First-principles data

Q: What does r2SCAN+D3(BJ) give for the (100) surface of LiBeAs [P4/nmm] (5.6 Å film) (remark: doubtful: it includes the strain energy of another functional's geometry)?
A: The E_surf is 0.93 J m⁻².

Q: What does r²SCAN give for the fcc Cu (1 1 1) surface (10.3 Å film) (remark: doubtful: it includes the strain energy of another functional's geometry)?
A: The E_surf is 1.54 J m⁻².
Experimentally, Cu (Fm-3m) has a mean surface energy of 1.65 J/m² (solid-vapor).

Task: estimate the GGA-PBEsol result for the (101) surface of RhPb2 [I4/mcm] (11.2 Å film).
Answer: calculated energy gap 0.00 eV
Experimentally, bulk RhPb2 (C16, I4/mcm) has a band gap of 0 eV (a metal, no gap).

Task: estimate the LDA result for NiCoFe₂ [P4/mmm, No. 123].
Answer: net magnetization 1.90 μB/atom

Task: estimate the revTPSS result for Cs₄Te₅Se [Cm, No. 8] (remark: doubtful: it includes the strain energy of another functional's geometry).
Answer: ΔHf -0.81 eV per atom

Q: What does HSE06@PBE give for a sheet of Sn2S3Se [C2/m] (2 layers)?
A: The calculated minimum vertical band gap is 1.901 eV.

Task: estimate the GGA-PBEsol result for the NbTaSc₂O₈ (0 1 0) surface [Cmmm, No. 65] (10.4 Å film).
Answer: calculated minimum vertical band gap 1.841 eV

Task: estimate the LDA+SOC result for a (0001) surface slab of Sb (about 7 Å thick) (remark: doubtful).
Answer: electron work function 4.51 eV

Q: What does HSE06@PBE give for a 2D sheet of SnSSe [Cm, No. 8] (2 layers)?
A: The calculated minimum vertical band gap is 1.498 eV.

Q: What does PBE+D3 give for a neutral carbon vacancy (site 4 of 5) in SnSi₄C₅ [R3m, No. 160] (40-atom cell, from the pure elements) (remark: doubtful: it includes the strain energy of another functional's geometry)?
A: The E_form is -0.31 eV.

Task: estimate the r²SCAN result for the Bi₂Sb₂S₃Te₃ (0 1 0) surface [Cm, No. 8] (4.1 Å film).
Answer: conduction band minimum below the vacuum level 3.48 eV

Q: What does LDA give for the fluorite-type NiSi₂ (1 1 1) surface (9.4 Å film) (remark: doubtful: it includes the strain energy of another functional's geometry)?
A: The E_surf is 1.28 J m⁻².

Task: estimate the GGA-PBEsol result for a neutral germanium vacancy in beta-Ge₃N₄ [P6₃/m, No. 176] (28-atom cell, Ge-rich).
Answer: E_form 9.44 eV

Q: What does r²SCAN give for a neutral gold vacancy (next to 12 Au) in Au₇Cr [Fm3̄m, No. 225] (32-atom cell, Cr-rich) (remark: doubtful: it includes the strain energy of another functional's geometry)?
A: The E_form is 0.04 eV.

Q: What does GGA-PBEsol give for the (110) surface of NbS2 [P42/mnm] (8.5 Å film)?
A: The average distance from each atom to its closest neighbor is 2.355 Å, the film thickness measured between the outermost atomic centers is 8.235 Å and the closest atom–atom distance is 2.301 Å.

Task: estimate the GGA-PBEsol result for substitutional oxygen on the nitrogen site in Al₃GaN₄ [P4̄3m, No. 215] (1 in 16).
Answer: cell parameter a 4.413 Å, average distance from the dopant site to its 4 nearest neighbors 1.983 Å and change in cell volume per atom 0.396 %

Q: What does LDA give for the CuPt (1 0 0) surface [C2/m, No. 12] (14.6 Å film)?
A: The electron work function is 4.94 eV.

Task: estimate the r2SCAN+rVV10 result for substitutional iron on the molybdenum site (site 1 of 3) in Mo₃WS₄Te₄ [P3m1, No. 156] (1 in 9).
Answer: ΔE_sub 2.43 eV

Task: estimate the SCAN result for Ga₃AlAs₄ [Pm3̄m, No. 221] (remark: doubtful).
Answer: near-Fermi-level density of states (DOS, window half-width ≈ 0.4 eV) 0.453 states/eV per atom

Q: What does MACE-MPA-0 (machine-learned potential) give for Pb₆S₅Se [P3̄m1, No. 164]?
A: The ΔHf is -0.55 eV per atom.

Task: estimate the GGA-PBEsol result for substitutional magnesium on the aluminum site in V₂Al₃As₃ [R32, No. 155] (16.7% Mg).
Answer: near-Fermi-level density of states (DOS, window half-width ≈ 0.4 eV) 0.614 states/eV per atom, spin polarisation near the Fermi level -4.02 %, total magnetization of the cell 5.098 Bohr magnetons and maximum local spin moment 1.271 Bohr magnetons

Q: What does LDA give for a neutral arsenic-on-thallium antisite defect in Tl₃AsSe₃ [R3m, No. 160] (28-atom cell, from the pure elements) (remark: doubtful: it includes the strain energy of another functional's geometry)?
A: The E_form is 1.66 eV.

Q: What does GGA-PBEsol give for TiSc₂SiO₇ [Cm, No. 8]?
A: The ΔHf is -3.29 eV per atom.

Q: What does PBE0 give for substitutional nitrogen on the carbon site (site 2 of 2) in HfC [P6₃mc, No. 186] (1 in 16) (remark: doubtful: the k-mesh, or the interpolation on it, may be too coarse)?
A: The calculated width of the largest electronic gap close to EF is 1.363 eV, the total magnetization of the cell is 0.500 Bohr magnetons and the maximum local spin moment is 0.029 Bohr magnetons.